Calculated properties

formula & system & functional & remark & maximum total EI cross section [Å²] \\
\hline
gaseous CF3CHFCF3 & name: 1,1,1,2,3,3,3-heptafluoropropane & binary-encounter-Bethe (BEB) theory on Hartree-Fock orbitals with an ωB97M-V threshold & its ionization threshold is unsure & 10.6 \\